Relaxed structures from a DFT study of these cases:
- an O vacancy with added H near the interface of monoclinic HfO2(001) on amorphous SiO2
- an O vacancy near the interface of monoclinic HfO2(001) on amorphous SiO2

They can include metastable forms and reference structures, such as a clean host or a free molecule. Learned potentials proposed many of the starting structures, and made any amorphous part.

A periodic cell (HHf50O177Si39, charge +1), relaxed in r2SCAN:
267
Lattice="11.4649 0 0 0.1224 11.5557 0 0 0 26.6217" pbc="T T T"
O 0.528 4.084 0.046
O 10.483 1.841 0.094
O 2.879 8.647 0.089
O 7.932 8.846 0.113
O 3.443 11.322 0.1
O 1.176 6.736 0.21
O 6.126 4.167 0.301
O 2.77 2.297 0.509
O 9.641 5.296 0.541
O 0.584 9.311 0.508
O 7.447 0.262 0.608
O 5.462 7.015 0.745
Hf 5.676 11.407 0.662
Hf 3.551 6.783 0.928
Hf 9.99 9.02 0.965
Hf 0.77 2.239 1.211
Hf 7.739 4.503 1.23
Hf 9.117 0.795 1.386
Hf 4.704 3.193 1.375
Hf 2.398 10.098 1.549
Hf 0.125 5.588 1.576
Hf 6.812 8.004 1.674
O 1.181 0.315 1.775
O 8.292 2.697 1.803
O 3.596 4.91 1.755
O 5.836 9.74 1.893
O 10.624 7.361 2.007
O 5.457 1.452 2.363
O 10.118 10.698 2.393
O 0.9 3.778 2.54
O 7.737 6.174 2.464
O 3.278 8.353 2.572
O 10.802 1.755 2.733
O 8.604 8.676 2.723
O 6.283 4.032 2.823
O 1.652 6.276 2.841
O 3.833 10.962 2.807
O 3.525 2.856 3.225
O 10.315 5.122 3.236
O 8.125 0.562 3.273
O 1.231 9.736 3.275
O 5.872 7.585 3.495
Hf 0.202 0.006 3.64
Hf 7.132 2.3 3.671
Hf 2.609 4.625 3.692
Hf 9.48 6.972 3.702
Hf 4.821 9.352 3.753
Hf 3.967 1.064 4.021
Hf 10.846 3.361 4.143
Hf 1.764 7.936 4.126
Hf 8.657 10.309 4.077
Hf 6.305 5.697 4.168
O 1.927 0.791 4.41
O 8.842 3.039 4.51
O 4.309 5.394 4.488
O 6.642 10.031 4.465
O 11.215 7.559 4.572
O 5.855 1.325 5.036
O 10.528 10.556 5.037
O 1.295 3.641 5.101
O 8.206 5.931 5.122
O 3.633 8.252 5.172
O 11.136 1.473 5.328
O 6.588 3.794 5.388
O 2.051 6.084 5.433
O 8.933 8.388 5.38
O 4.369 10.722 5.389
O 3.585 2.064 5.895
O 1.351 8.982 5.936
O 8.261 11.319 5.913
O 10.488 4.387 5.966
O 5.943 6.603 6.063
Hf 1.584 1.748 6.265
Hf 8.47 4.071 6.341
Hf 10.834 8.606 6.329
Hf 6.281 10.945 6.299
Hf 3.916 6.359 6.383
Hf 9.876 0.434 6.673
Hf 5.313 2.759 6.693
Hf 0.763 5.064 6.786
Hf 7.684 7.351 6.794
Hf 3.09 9.656 6.753
O 8.967 2.246 7.136
O 6.708 9.13 7.122
O 2.122 11.459 7.053
O 4.365 4.534 7.152
O 11.304 6.859 7.248
O 10.86 10.289 7.622
O 6.225 1.061 7.66
O 1.644 3.352 7.717
O 8.571 5.659 7.78
O 3.979 7.964 7.789
O 0.066 1.305 7.936
O 7.015 3.625 8.002
O 9.337 8.2 8.048
O 4.786 10.524 8.018
O 2.439 5.911 8.059
O 8.815 0.072 8.514
O 4.243 2.406 8.515
O 1.987 9.319 8.534
O 11.152 4.707 8.64
O 6.664 7.032 8.711
Hf 0.948 11.093 8.8
Hf 7.939 1.881 8.905
Hf 3.316 4.209 8.979
Hf 5.642 8.789 8.987
Hf 10.22 6.515 9.079
Hf 4.812 0.648 9.252
Hf 0.166 2.898 9.372
Hf 7.101 5.197 9.443
Hf 9.331 9.825 9.368
Hf 2.489 7.553 9.467
O 2.739 0.109 9.652
O 7.327 9.572 9.757
O 9.655 2.406 9.889
O 5.096 4.865 9.87
O 0.53 7.1 9.934
H 3.112 10.771 9.968
O 11.228 10.103 10.179
O 6.603 0.807 10.265
O 2.038 3.13 10.307
O 8.969 5.356 10.412
O 4.444 7.737 10.424
O 0.517 0.943 10.512
O 7.336 3.264 10.543
O 2.837 5.583 10.652
O 9.683 7.902 10.745
O 4.314 1.621 11.033
O 2.162 8.812 11.127
O 8.975 10.94 11.147
O 11.263 3.837 11.27
O 6.721 6.081 11.54
Hf 2.31 1.212 11.589
Hf 9.217 3.609 11.604
Hf 4.724 5.862 11.663
Hf 0.134 8.222 11.727
Hf 7.07 10.425 11.653
Hf 6.132 2.171 11.813
Hf 10.766 11.52 11.817
Hf 3.96 9.36 11.934
Hf 1.552 4.576 12.048
O 3.075 11.077 12.19
Hf 8.426 6.995 12.396
O 7.521 8.722 12.399
O 5.019 3.835 12.511
O 1.493 6.849 12.586
O 11.032 9.829 12.692
O 9.655 1.619 12.808
O 7.207 0.65 12.897
O 2.537 2.868 12.868
O 4.065 7.599 13.028
O 0.758 0.635 13.122
O 7.625 3.046 13.053
O 9.365 4.92 13.104
O 5.447 10.495 13.074
O 10.509 7.051 13.174
O 3.273 5.318 13.313
O 4.762 1.575 13.583
Si 3.991 3.103 13.572
Si 2.734 6.828 13.625
Si 8.265 1.677 13.662
O 0.481 4.759 13.671
Si 10.597 5.568 13.963
Si 5.032 0.042 14.244
O 1.622 9.812 14.254
O 8.114 6.912 14.373
Si 0.856 11.277 14.459
O 10.801 11.032 15.017
O 3.879 3.454 15.095
O 2.316 7.393 15.082
O 3.915 11.017 15.053
O 8.214 1.647 15.282
O 6.13 0.243 15.393
Si 1.616 8.792 15.536
O 8.961 9.134 15.526
O 10.421 5.386 15.56
O 1.533 0.411 15.707
Si 8.25 7.675 15.773
O 11.525 8.648 15.925
Si 10.355 9.79 15.984
Si 6.899 1.373 16.25
Si 2.913 11.121 16.308
O 6.021 2.737 16.432
O 6.783 7.849 16.404
Si 4.625 3.575 16.513
O 4.792 5.161 16.747
O 2.445 9.599 16.685
O 9.073 6.939 16.989
Si 10.283 5.875 17.099
O 3.456 0.334 17.546
O 10.251 10.358 17.475
O 3.569 2.984 17.568
O 0.194 6.582 17.574
O 4.59 7.706 17.65
O 7.209 0.77 17.711
Si 6.102 8.31 17.781
Si 4.229 6.141 17.92
O 6.334 9.898 17.858
O 2.652 5.973 18.119
O 10.032 4.716 18.244
Si 3.108 1.683 18.392
O 1.53 1.682 18.697
Si 7.049 11.064 18.725
Si 1.243 6.371 18.782
Si 10.09 10.583 19.057
O 5.023 5.642 19.235
O 6.682 7.688 19.176
O 8.492 10.669 19.364
O 10.762 0.37 19.457
O 1.4 7.724 19.632
O 4.002 1.699 19.716
Si 10.739 4.392 19.705
O 0.683 5.193 19.735
Si 0.408 1.466 19.855
O 10.79 9.365 19.871
O 5.968 11.351 19.889
O 11.048 2.839 19.978
Si 6.176 6.423 20.049
O 7.421 5.454 20.332
Si 0.764 8.922 20.483
O 1.842 10.144 20.458
Si 4.849 0.76 20.712
O 9.829 4.858 20.963
O 1.209 1.016 21.214
O 5.875 1.693 21.527
O 5.483 6.811 21.474
Si 8.355 5.008 21.575
Si 2.215 11.246 21.602
O 3.825 11.538 21.591
O 5.237 4.179 21.97
O 0.56 8.487 22.037
O 7.768 3.588 22.163
Si 6.266 2.993 22.376
Si 5.041 5.684 22.549
O 8.308 6.178 22.723
O 1.716 10.613 23.034
O 3.545 5.814 23.085
Si 0.749 9.33 23.403
O 6.061 2.482 23.911
O 5.994 5.809 23.854
Si 7.383 6.584 24.007
O 10.774 9.798 23.953
O 10.122 0.692 24.32
O 7.104 8.149 24.266
O 11.241 2.978 24.406
O 1.693 4.7 24.351
Si 3.211 5.174 24.543
O 8.273 10.401 24.493
O 3.526 1.419 24.585
O 1.335 8.395 24.589
O 10.685 5.489 24.758
Si 9.802 10.757 24.793
Si 4.8 2.428 24.895
O 4.117 3.881 24.935
Si 0.322 4.357 25.055
Si 11.086 1.605 25.194
O 8.119 6.01 25.345
Si 7.266 9.405 25.29
O 1.118 1.06 25.672
O 3.451 6.225 25.693
O 5.933 10.191 25.712
Si 9.671 6.204 25.785
Si 2.752 1.088 25.973
O 10.128 7.715 26.008
Si 1.379 8.217 26.186
O 5.206 1.827 26.37
O 9.967 10.765 26.416

A periodic cell (HHf50O177Si39, charge +2, net moment 1 μB), relaxed in r2SCAN:
267
Lattice="11.4649 0 0 0.1224 11.5557 0 0 0 26.6217" pbc="T T T"
O 0.536 4.098 0.036
O 10.492 1.824 0.104
O 1.25 6.743 0.121
O 2.933 8.662 0.105
O 7.946 8.822 0.104
O 3.457 11.342 0.095
O 6.149 4.171 0.304
O 2.78 2.309 0.535
O 9.658 5.284 0.531
O 0.619 9.291 0.498
O 7.462 0.249 0.61
O 5.369 7.027 0.741
Hf 5.69 11.405 0.68
Hf 9.999 9.012 0.972
Hf 3.488 6.825 1.13
Hf 0.778 2.226 1.215
Hf 7.762 4.481 1.232
Hf 9.127 0.779 1.399
Hf 4.734 3.192 1.401
Hf 0.106 5.551 1.594
Hf 6.798 7.976 1.645
Hf 2.422 10.127 1.562
O 1.195 0.314 1.778
O 8.312 2.678 1.807
O 3.628 4.901 1.767
O 5.859 9.729 1.896
O 10.676 7.349 1.997
O 5.473 1.442 2.373
O 7.74 6.168 2.437
O 10.138 10.679 2.401
O 0.911 3.781 2.537
O 3.295 8.364 2.591
O 10.822 1.744 2.742
O 8.611 8.655 2.706
O 6.304 4.015 2.823
O 1.718 6.296 2.763
O 3.86 10.959 2.812
O 3.547 2.858 3.246
O 10.332 5.112 3.216
O 8.144 0.549 3.28
O 1.251 9.739 3.273
O 5.875 7.575 3.471
Hf 0.215 0.003 3.664
Hf 7.15 2.285 3.684
Hf 2.619 4.613 3.704
Hf 9.495 6.977 3.701
Hf 4.862 9.362 3.775
Hf 3.979 1.062 4.045
Hf 1.762 7.945 4.148
Hf 8.675 10.297 4.092
Hf 10.859 3.339 4.163
Hf 6.322 5.686 4.163
O 1.939 0.786 4.419
O 8.858 3.03 4.512
O 4.32 5.396 4.47
O 6.664 10.03 4.472
O 11.228 7.556 4.566
O 5.872 1.325 5.041
O 1.307 3.635 5.098
O 8.229 5.932 5.098
O 10.55 10.551 5.05
O 3.645 8.264 5.165
O 11.148 1.47 5.344
O 6.606 3.8 5.386
O 2.056 6.082 5.401
O 8.953 8.388 5.366
O 4.397 10.729 5.402
O 3.596 2.059 5.909
O 1.364 8.979 5.935
O 8.283 11.308 5.921
O 10.495 4.385 5.957
O 5.957 6.607 6.035
Hf 1.592 1.743 6.294
Hf 6.3 10.968 6.323
Hf 8.483 4.049 6.353
Hf 3.926 6.367 6.368
Hf 10.845 8.626 6.352
Hf 9.904 0.416 6.718
Hf 5.322 2.777 6.7
Hf 0.764 5.07 6.79
Hf 7.711 7.334 6.768
Hf 3.107 9.658 6.767
O 8.963 2.231 7.148
O 4.368 4.559 7.144
O 6.722 9.119 7.101
O 2.152 11.454 7.056
O 11.3 6.863 7.239
O 6.191 1.072 7.657
O 1.647 3.363 7.71
O 10.873 10.277 7.652
O 8.573 5.653 7.76
O 4.001 7.95 7.771
O 0.095 1.291 7.954
O 7.013 3.624 8.001
O 2.427 5.934 8.045
O 9.326 8.2 8.044
O 4.799 10.507 8.045
O 8.79 0.057 8.522
O 4.258 2.471 8.519
O 2 9.304 8.526
O 11.144 4.712 8.622
O 6.657 7.015 8.664
Hf 7.903 1.857 8.916
Hf 5.685 8.763 8.918
Hf 1.078 11.122 8.887
Hf 3.304 4.249 8.983
Hf 10.217 6.514 9.079
Hf 4.667 0.692 9.261
Hf 0.154 2.902 9.378
Hf 7.097 5.187 9.44
Hf 9.366 9.823 9.378
Hf 2.476 7.566 9.47
O 2.715 0.245 9.671
O 7.307 9.567 9.788
O 9.629 2.421 9.874
O 5.089 4.902 9.879
O 0.52 7.107 9.927
O 11.24 10.139 10.197
O 6.538 0.785 10.271
O 2.021 3.202 10.301
O 8.952 5.358 10.391
O 4.445 7.871 10.416
O 0.47 0.996 10.547
O 7.313 3.263 10.537
H 5.138 10.23 10.605
O 2.851 5.643 10.653
O 9.672 7.916 10.733
O 4.305 1.659 11.055
O 2.1 8.822 11.144
O 8.977 10.96 11.153
O 11.244 3.865 11.26
Hf 2.313 1.208 11.543
O 6.708 6.119 11.538
Hf 9.21 3.615 11.6
Hf 4.719 5.865 11.683
Hf 0.095 8.229 11.739
Hf 7.113 10.461 11.669
Hf 6.128 2.172 11.819
Hf 10.769 11.543 11.848
Hf 3.848 9.399 11.928
Hf 1.54 4.595 12.047
O 3.067 11.119 12.289
Hf 8.407 7.011 12.427
O 7.553 8.764 12.423
O 5.01 3.853 12.508
O 1.454 6.85 12.588
O 11.002 9.83 12.704
O 9.654 1.659 12.809
O 2.534 2.889 12.847
O 7.23 0.668 12.899
O 3.992 7.685 13.035
O 5.458 10.516 13.042
O 0.743 0.636 13.13
O 7.611 3.067 13.052
O 9.344 4.937 13.092
O 10.48 7.06 13.187
O 3.276 5.367 13.3
O 4.763 1.582 13.594
Si 3.983 3.097 13.564
Si 2.694 6.855 13.628
Si 8.267 1.712 13.673
O 0.46 4.756 13.666
Si 10.578 5.568 13.962
Si 5.033 0.035 14.24
O 1.611 9.804 14.256
O 8.067 6.925 14.385
Si 0.86 11.281 14.466
O 10.803 11.047 15.026
O 3.875 3.501 15.073
O 2.274 7.385 15.094
O 3.939 10.981 15.065
O 8.212 1.677 15.288
O 6.146 0.245 15.373
Si 1.594 8.793 15.549
O 8.945 9.15 15.511
O 10.386 5.387 15.554
O 1.558 0.411 15.698
Si 8.224 7.701 15.782
O 11.502 8.662 15.936
Si 10.336 9.807 15.984
Si 6.889 1.382 16.244
Si 2.925 11.109 16.311
O 5.996 2.736 16.417
O 6.765 7.888 16.424
Si 4.607 3.584 16.504
O 2.433 9.596 16.691
O 4.792 5.161 16.781
O 9.053 6.959 16.986
Si 10.256 5.887 17.089
O 3.534 2.978 17.532
O 10.214 10.372 17.473
O 3.455 0.328 17.552
O 0.174 6.585 17.554
O 4.561 7.715 17.645
O 7.195 0.784 17.707
Si 6.061 8.341 17.791
Si 4.204 6.152 17.929
O 6.276 9.931 17.874
O 2.625 5.971 18.108
O 9.999 4.734 18.236
Si 3.081 1.687 18.373
O 1.501 1.678 18.669
Si 7.02 11.089 18.728
Si 1.219 6.384 18.764
Si 10.056 10.598 19.053
O 6.63 7.734 19.2
O 4.969 5.686 19.276
O 8.46 10.676 19.365
O 10.725 0.387 19.453
O 1.383 7.747 19.599
O 3.967 1.731 19.705
Si 10.71 4.411 19.691
O 0.648 5.224 19.735
Si 0.378 1.483 19.829
O 10.764 9.382 19.868
O 5.959 11.406 19.902
O 11.028 2.86 19.957
Si 6.128 6.47 20.072
O 7.377 5.502 20.345
O 1.818 10.169 20.435
Si 0.747 8.941 20.454
Si 4.813 0.798 20.706
O 9.794 4.867 20.951
O 1.181 1.046 21.192
O 5.451 6.853 21.513
O 3.672 0.008 21.58
O 5.804 1.739 21.556
Si 8.326 5.033 21.563
Si 2.186 11.278 21.572
O 5.17 4.225 22.022
O 0.567 8.495 22.013
O 7.719 3.624 22.15
Si 6.221 3.038 22.383
Si 5.025 5.735 22.595
O 8.301 6.19 22.729
O 1.681 10.654 23.01
O 3.543 5.897 23.191
Si 0.753 9.348 23.367
O 6.053 2.555 23.935
O 5.989 5.837 23.893
Si 7.388 6.603 24.01
O 10.775 9.751 23.963
O 10.152 0.657 24.321
O 1.66 4.634 24.309
O 7.104 8.166 24.261
O 11.191 2.96 24.413
O 1.407 8.441 24.55
O 8.28 10.409 24.505
O 3.527 1.497 24.6
Si 3.143 5.142 24.557
O 10.684 5.491 24.743
Si 9.817 10.729 24.794
Si 4.814 2.477 24.932
O 4.122 3.949 25.029
Si 0.285 4.332 25.044
Si 11.088 1.583 25.203
Si 7.271 9.411 25.291
O 8.124 6.037 25.354
O 1.133 1.084 25.685
O 5.94 10.189 25.73
O 3.194 6.208 25.795
Si 9.677 6.203 25.78
Si 2.769 1.116 25.985
O 10.173 7.698 26.021
Si 1.456 8.279 26.138
O 5.219 1.842 26.388
O 9.989 10.739 26.42

A periodic cell (HHf50O177Si39, charge +2, net moment 1 μB), relaxed in r2SCAN:
267
Lattice="11.4649 0 0 0.1224 11.5557 0 0 0 26.6217" pbc="T T T"
O 0.548 4.091 0.04
O 10.518 1.839 0.063
O 2.922 8.657 0.095
O 7.947 8.86 0.126
O 3.511 11.341 0.138
O 6 4.17 0.164
O 1.233 6.739 0.224
O 2.784 2.287 0.514
O 0.606 9.304 0.49
O 7.442 0.302 0.601
O 9.633 5.265 0.58
Hf 5.692 11.374 0.686
O 5.559 6.822 0.809
Hf 3.592 6.777 0.922
Hf 10.012 9.011 0.958
Hf 0.766 2.24 1.215
Hf 7.722 4.542 1.179
Hf 9.139 0.793 1.36
Hf 4.585 3.162 1.454
Hf 0.149 5.593 1.582
Hf 2.411 10.089 1.566
O 8.271 2.753 1.711
O 3.55 4.906 1.748
Hf 6.849 7.986 1.683
O 1.201 0.321 1.776
O 5.828 9.704 1.856
O 10.642 7.362 2.003
O 5.419 1.434 2.36
O 10.116 10.698 2.384
O 0.906 3.769 2.541
O 7.776 6.137 2.461
O 3.297 8.332 2.566
O 10.789 1.753 2.712
O 6.25 4.043 2.735
O 8.61 8.664 2.717
O 3.844 10.938 2.827
O 1.642 6.273 2.862
O 8.132 0.592 3.242
O 3.499 2.848 3.246
O 10.355 5.135 3.254
O 1.237 9.735 3.265
O 5.914 7.593 3.493
Hf 0.205 0.009 3.646
Hf 7.119 2.311 3.647
Hf 2.58 4.641 3.731
Hf 9.511 6.975 3.716
Hf 4.835 9.341 3.77
Hf 3.959 1.037 4.054
Hf 10.843 3.359 4.147
Hf 1.768 7.941 4.136
Hf 8.661 10.325 4.075
Hf 6.31 5.689 4.162
O 1.923 0.778 4.421
O 6.646 10.062 4.436
O 8.829 3.054 4.466
O 4.311 5.401 4.458
O 11.229 7.574 4.575
O 5.864 1.34 5.015
O 10.538 10.56 5.035
O 1.29 3.643 5.106
O 8.219 5.935 5.109
O 3.645 8.262 5.165
O 11.134 1.475 5.327
O 6.583 3.804 5.342
O 2.058 6.082 5.43
O 8.946 8.399 5.37
O 4.387 10.731 5.399
O 3.582 2.055 5.904
O 1.363 8.985 5.934
O 8.272 11.318 5.901
O 10.48 4.37 5.965
O 5.952 6.601 6.034
Hf 1.573 1.746 6.291
Hf 8.469 4.056 6.336
Hf 10.843 8.63 6.349
Hf 6.295 10.967 6.308
Hf 3.923 6.366 6.376
Hf 9.897 0.42 6.704
Hf 5.311 2.778 6.686
Hf 0.751 5.07 6.798
Hf 7.71 7.336 6.764
Hf 3.096 9.66 6.769
O 8.943 2.229 7.123
O 4.359 4.555 7.138
O 6.711 9.121 7.085
O 2.144 11.459 7.055
O 11.291 6.865 7.24
O 6.181 1.072 7.637
O 10.866 10.284 7.645
O 1.639 3.361 7.712
O 8.568 5.65 7.759
O 3.993 7.951 7.771
O 0.083 1.295 7.943
O 7 3.628 7.977
O 9.319 8.202 8.047
O 4.794 10.507 8.042
O 2.424 5.931 8.057
O 8.779 0.058 8.509
O 4.255 2.471 8.509
O 1.994 9.306 8.53
O 11.142 4.715 8.627
O 6.652 7.018 8.659
Hf 7.895 1.86 8.899
Hf 5.679 8.765 8.914
Hf 1.071 11.126 8.882
Hf 3.3 4.247 8.985
Hf 10.212 6.518 9.081
Hf 4.661 0.693 9.252
Hf 0.15 2.903 9.377
Hf 7.093 5.188 9.432
Hf 9.363 9.829 9.372
Hf 2.473 7.566 9.473
O 2.708 0.25 9.665
O 7.305 9.566 9.782
O 9.621 2.427 9.856
O 5.086 4.904 9.873
O 0.517 7.105 9.931
O 11.236 10.141 10.192
O 6.535 0.786 10.257
O 2.018 3.201 10.301
O 8.947 5.359 10.391
O 4.443 7.875 10.412
O 0.464 0.997 10.544
O 7.306 3.263 10.522
H 5.137 10.228 10.604
O 2.852 5.641 10.659
O 9.672 7.912 10.738
O 4.302 1.66 11.046
O 8.976 10.958 11.148
O 2.098 8.815 11.15
O 11.241 3.861 11.258
Hf 2.311 1.206 11.539
O 6.708 6.117 11.536
Hf 9.207 3.614 11.591
Hf 4.72 5.858 11.686
Hf 0.096 8.218 11.746
Hf 7.112 10.454 11.665
Hf 6.126 2.168 11.807
Hf 10.77 11.536 11.847
Hf 3.85 9.393 11.928
Hf 1.54 4.59 12.05
O 3.07 11.116 12.278
Hf 8.411 7.005 12.426
O 7.554 8.759 12.422
O 5.01 3.849 12.505
O 1.458 6.841 12.596
O 11.001 9.823 12.703
O 9.653 1.653 12.8
O 2.535 2.883 12.844
O 7.229 0.664 12.889
O 7.61 3.062 13.037
O 3.998 7.672 13.03
O 5.46 10.511 13.04
O 0.747 0.628 13.127
O 9.345 4.925 13.093
O 10.485 7.047 13.188
O 3.279 5.357 13.305
O 4.768 1.578 13.585
Si 3.984 3.092 13.562
Si 2.701 6.847 13.632
Si 8.267 1.709 13.663
O 0.46 4.744 13.667
Si 10.577 5.555 13.969
Si 5.04 0.034 14.235
O 1.621 9.798 14.256
O 8.092 6.918 14.388
Si 0.87 11.276 14.466
O 10.817 11.04 15.032
O 3.872 3.483 15.075
O 2.291 7.382 15.098
O 3.947 10.982 15.062
O 8.214 1.68 15.278
O 6.154 0.245 15.368
O 8.968 9.143 15.515
O 10.394 5.368 15.562
Si 1.611 8.79 15.552
O 1.569 0.409 15.696
Si 8.255 7.691 15.786
O 11.522 8.655 15.947
Si 10.355 9.8 15.994
Si 6.895 1.384 16.239
Si 2.937 11.111 16.311
O 6 2.735 16.413
O 6.793 7.878 16.417
Si 4.609 3.581 16.503
O 2.451 9.596 16.691
O 4.792 5.16 16.764
O 9.091 6.956 16.991
Si 10.286 5.873 17.101
O 3.544 2.979 17.543
O 0.222 6.549 17.549
O 10.236 10.363 17.484
O 3.466 0.331 17.552
O 7.206 0.789 17.703
O 4.597 7.714 17.656
Si 6.098 8.344 17.784
Si 4.251 6.149 17.939
O 6.301 9.935 17.856
O 2.678 5.975 18.161
O 10.022 4.735 18.265
Si 3.095 1.685 18.384
O 1.518 1.669 18.693
Si 7.035 11.091 18.721
Si 1.25 6.368 18.781
Si 10.07 10.592 19.064
O 5.072 5.671 19.247
O 6.697 7.745 19.182
O 8.472 10.681 19.364
O 10.742 0.378 19.465
O 1.372 7.733 19.618
O 3.986 1.724 19.712
Si 10.742 4.402 19.717
O 0.688 5.197 19.742
Si 0.396 1.469 19.853
O 10.765 9.376 19.888
O 5.968 11.394 19.894
O 11.046 2.847 19.982
Si 6.209 6.479 20.057
O 7.468 5.536 20.365
Si 0.744 8.925 20.479
O 1.825 10.144 20.456
Si 4.828 0.784 20.709
O 9.853 4.869 20.995
O 1.193 1.018 21.218
O 5.514 6.869 21.483
O 5.826 1.719 21.56
Si 8.378 5.027 21.595
Si 2.203 11.249 21.592
O 3.81 11.547 21.583
O 5.232 4.232 21.946
O 0.556 8.485 22.039
O 7.762 3.6 22.131
Si 6.253 3.038 22.353
Si 5.04 5.734 22.53
O 8.33 6.141 22.806
O 3.538 5.895 23.048
O 1.718 10.614 23.035
Si 0.767 9.321 23.401
O 6.072 2.587 23.915
O 5.967 5.818 23.865
O 10.801 9.776 23.993
Si 7.369 6.557 24.053
O 10.161 0.688 24.308
O 1.631 4.904 24.349
O 7.129 8.128 24.307
O 11.375 2.953 24.385
Si 3.182 5.264 24.498
O 8.295 10.401 24.492
O 3.63 1.39 24.65
O 1.373 8.384 24.585
O 3.996 3.899 24.835
O 10.586 5.401 24.771
Si 9.825 10.759 24.791
Si 4.806 2.524 24.881
Si 0.324 4.37 25.05
Si 11.144 1.589 25.17
Si 7.29 9.409 25.292
O 8.055 5.966 25.436
O 1.161 1.011 25.662
O 3.523 6.262 25.679
O 5.955 10.198 25.714
Si 9.636 6.164 25.813
Si 2.776 1.069 25.985
O 10.112 7.667 26.022
Si 1.427 8.216 26.18
O 5.289 2.02 26.391
O 9.97 10.779 26.422
